Computed values

| compound | space group | functional | remark | result |
|---|---|---|---|---|
| Ti4CAs2P | P-3m1, no. 164 | r2SCAN | - | 4p-projected electron count per As site in the occupied bands 3.8; centroid of the occupied As 4p PDOS (EF = 0) -3.30 eV; 3p-projected electron count per P site in the occupied bands 3.8; centroid of the occupied P 3p PDOS (EF = 0) -4.21 eV |
| RbNa2PSe4 | P-421c | r²SCAN+rVV10 | - | average electron effective mass 0.65 m₀ |
| Zr2Ni6Zn | P-3m1, no. 164 | r2SCAN | - | R(450 nm) 56 %; R(550 nm) 63 %; R(633 nm) 61 %; R(650 nm) 62 % |
| RbCaNpBr6 | P-31c, no. 163 | r²SCAN+rVV10 | - | energy above hull (E_hull) 49 meV atom⁻¹; cohesive energy per atom 3.92 eV/atom; calculated density 4.05 g/cm3; SOC-corrected formation energy -2.022 eV/atom |
| WCoNi2 | I-4m2 | r²SCAN+SOC | - | local orbital moment on Co for spin quantisation along the c axis 0.058 Bohr magnetons; local orbital moment on Co for spin quantisation along the a axis 0.062 Bohr magnetons |
| AuSb2S2 | P21/m, no. 11 | r²SCAN+rVV10 | - | bulk modulus K 21 GPa |
| FeIr5 | Cmmm | r2SCAN | - | total DOS at the Fermi energy calculated with SOC 0.79 per eV per atom; E_coh (SOC) 6.16 eV/atom |
| Y2CoPdGe4 | Amm2, no. 38 | r2SCAN | - | bulk resistivity times mean free path along the axis where the product is largest 38.0 ×10⁻¹⁶ Ω m² |
| Ca2Mg3Ga | R-3m, no. 166 | r2SCAN | - | ε2 at 0.5 eV excluding the intraband (Drude) term 94; ε2 at 0.75 eV excluding the intraband (Drude) term 51; ε2 at 1 eV excluding the intraband (Drude) term 34; ε2 at 1.25 eV excluding the intraband (Drude) term 20; ε2 at 1.5 eV excluding the intraband (Drude) term 17; ε2 at 2 eV excluding the intraband (Drude) term 10 |
| BaBi3Fe3TiO12 | R3, no. 146 | r²SCAN+U shifted to the HSE06 gap | - | direct absorption onset at α = 1 μm⁻¹ 3.61 eV; theoretical optical absorption onset relative to Eg 0.07 eV; direct absorption onset at α = 10 μm⁻¹ 3.83 eV; optical absorption coefficient for vertical transitions at a wavelength of 589 nm 0.00 per μm; maximum theoretical PV efficiency for a 0.5-micrometer-thick absorber (direct absorption only) 0.8 % |
| AgIn2Te4 | I-4, no. 82 | r²SCAN+rVV10 | - | nearest-neighbour bond length d(Ag–Te) 2.75 Å; nearest-neighbour bond length d(In–Te) 2.80 Å |
| Tl2SrCrCl6 | P-1, no. 2 | r²SCAN+U+rVV10 | - | formation energy per atom -1.69 eV/atom |
| PtN2S2 | C2/m, no. 12 | r²SCAN+rVV10 | elastically unstable | second-order elastic constant C46 2.5 GPa |
| C3H9SBr | P21/m, no. 11 | r²SCAN+rVV10 | - | density-of-states mass of conduction electrons 1.7 m₀; conduction band effective density of states Nc at 300 K 5.4e+19 cm^-3; energy separation to the next conduction band 0.18 eV; hole effective mass mh* 6.8 m₀; hole DOS mass mdh 8.3 m₀; NV (300 K) 6e+20 cm^-3 |
| V3Mo2Au | P4/mmm, no. 123 | r2SCAN | metallic, and in good metals electrons carry most of the heat | Pugh's ratio B/G 2.40; vl 5.51 km/s; shear-wave speed cs 2.85 km/s; average elastic wave velocity vm 3.19 km/s; characteristic Debye temperature Θ 386 K; minimal lattice thermal conductivity (k_min) 1.0 W m⁻¹ K⁻¹ |
| MnNiPtGa | F-43m, no. 216 | r2SCAN | - | μ_Mn 3.87 Bohr magnetons; μ_Ni 0.57 Bohr magnetons; μ_Pt 0.24 Bohr magnetons |